Calculated properties

HfTi2In3 (P-3m1) by rev-vdW-DF2 (remark: doubtful: it includes the strain energy of another functional's geometry) -> E<sub>f</sub> -0.01 eV per atom